{"formula": "Zr₃Cu₄Si₂/CdSe (0001)", "xc": "r2SCAN", "interfacial energy σ [J/m²]": -0.26}
{"formula": "1L-WTeS/1L-MoSe₂", "xc": "HSE06 with r2SCAN's spin-orbit shift", "calculated bandgap of MoSe₂ [eV]": 1.795, "calculated bandgap of WTeS [eV]": 1.649}
{"formula": "Pm3̄m MgAu (110)/P6₃mc BeO (112̄0) interface", "xc": "r2SCAN+rVV10 with HSE06 band edges", "remark": "this method failed a lab check: a barrier's change between two metals on one substrate", "n-SBH [eV]": 4.38, "p-SBH [eV]": 5.22}
{"formula": "Tl(0001) on W-ended W2B(001) (CuAl2 structure)", "xc": "r2SCAN+rVV10", "work of separation [J/m²]": 2.07, "min(W_sep, 2γ_metal) [J/m²]": 0.94, "contact angle θ [°]": 0, "equilibrium interfacial distance d0 [Å]": 2.52}
{"formula": "R3̄m NaRhO₂ (0001)/I4/mmm Ba₄As₂O (001) heterointerface", "xc": "r2SCAN+rVV10 with HSE06 band edges", "valence band lineup (NaRhO₂ measured from Ba₄As₂O) [eV]": -0.62, "conduction band lineup (NaRhO₂ measured from Ba₄As₂O) [eV]": 1.49}
{"formula": "P2₁/m PbTi₃O₇ (001) covered by P2₁/c LaVO₄ (001)", "xc": "r2SCAN+rVV10", "work of separation [J/m²]": 1.24, "shortest nearest-neighbour distance across the interface [Å]": 1.93, "interfacial dipole [eV]": -0.74}
{"formula": "scheelite-structured LiYF₄ (112)–Cr (110) interface", "xc": "r2SCAN+rVV10", "remark": "this method failed a lab check: a work of adhesion's change between two substrates", "work of separation [J/m²]": 0.87, "min(W_sep, 2γ_metal) [J/m²]": 0.87, "contact angle θ [°]": 136}
{"formula": "P4₂/mnm MgF₂ (110) covered by R3̄m NaHoS₂ (0001)", "xc": "r2SCAN+rVV10", "work of separation [J/m²]": 0.42, "shortest nearest-neighbour distance across the interface [Å]": 2.15, "interfacial dipole [eV]": -0.27}
{"formula": "Fm-3m CsF(100) on C2/c Lu2SiO5(10-1)", "xc": "r2SCAN+rVV10 with HSE06 band edges", "valence band lineup (CsF measured from Lu₂SiO₅) [eV]": -0.50, "conduction band lineup (CsF measured from Lu₂SiO₅) [eV]": 0.33}
{"formula": "Ge/Si₀.₂₅Ge₀.₇₅(001) heterojunction with an interfacial Ge or Si atom replaced by Mg", "case": "0.79×10¹⁴ per cm²", "xc": "r2SCAN", "remark": "the alloy is an ordered stand-in", "interfacial segregation energy relative to bulk Si₀.₂₅Ge₀.₇₅ [eV]": -0.25, "impurity energy at the interface relative to the Ge interior [eV]": 0.05}
{"formula": "Au(001) contact on β-Ga₂O₃(100) with O replaced by F at the interface", "case": "2.83×10¹⁴ per cm²", "xc": "r2SCAN", "remark": "a lone dopant may differ; an idealized interface; this method failed its lab check on Si and Ge", "segregation energy from bulk β-Ga₂O₃ [eV]": -0.96, "ΔφBn, doped minus clean interface [eV]": -0.07}
{"formula": "WIr/AlN (0001̄)", "xc": "r2SCAN", "interfacial energy σ [J/m²]": 2.85}
{"formula": "Zr₂Rh/AlGaN₂ (101̄0)", "xc": "r2SCAN with HSE06 band edges", "remark": "this method failed its lab check", "n-SBH [eV]": 1.69, "p-SBH [eV]": 2.49}
{"formula": "P21212 Pd7Se4(100) on I-42m Ag2ZnSnS4(103)", "xc": "r2SCAN+rVV10 with HSE06 band edges", "remark": "this method failed a lab check: a barrier's change between two metals on one substrate", "n-SBH [eV]": 0.49, "p-SBH [eV]": 0.84}
{"formula": "crystalline BeNi on a HfO₂ substrate, interfacial oxygen 4.5 nm⁻²", "xc": "r2SCAN with HSE06 band edges", "remark": "a learned potential made the glass; doubtful", "p-SBH [eV]": 3.583}
{"formula": "P3̄m1 BaMg₂As₂ (0001) covered by P6₃/mmc Ti₂AlN (0001)", "xc": "r2SCAN+rVV10", "remark": "this method failed a lab check: work of separation", "work of separation [J/m²]": 2.05}
{"formula": "LaIr2 on SiGe(001)", "xc": "r2SCAN with HSE06 band edges", "remark": "this method failed its lab check", "n-SBH [eV]": 0.76, "p-SBH [eV]": 0.28}
{"formula": "ZrSi₂/Si (100), with Ca segregated at the interface", "xc": "r2SCAN with HSE06 band edges", "remark": "this method failed its lab check", "n-SBH [eV]": 0.42, "p-SBH [eV]": 0.70}
{"formula": "P4/nmm SrHCl (001) covered by Pm3̄m TmMg (100)", "xc": "r2SCAN+rVV10", "remark": "this method failed a lab check: work of separation", "work of separation [J/m²]": 0.52}
{"formula": "P21/c Co2Al9(101) on P63/mmc LiO(0001)", "xc": "r2SCAN+rVV10", "remark": "this method failed a lab check: work of separation", "work of separation [J/m²]": 6.88}
{"formula": "SiO₂ (0001) (quartz type)–Fe (110) interface", "xc": "r2SCAN+rVV10 with HSE06 band edges", "n-SBH [eV]": 2.32}
{"formula": "I23 Bi₁₂SiO₂₀ (100) covered by P2₁ HfZrO₄ (001) [ferroelectric hafnia (100)]", "xc": "r2SCAN+rVV10", "work of separation [J/m²]": 1.47, "shortest nearest-neighbour distance across the interface [Å]": 2.06}
{"formula": "Na on GaN(0001)", "xc": "r2SCAN", "interfacial energy σ [J/m²]": 1.09}
{"formula": "TiCu2Al on α-Ga2O3(0001)", "xc": "r2SCAN with HSE06 band edges", "remark": "this method failed its lab check", "n-SBH [eV]": 0.41, "p-SBH [eV]": 4.21}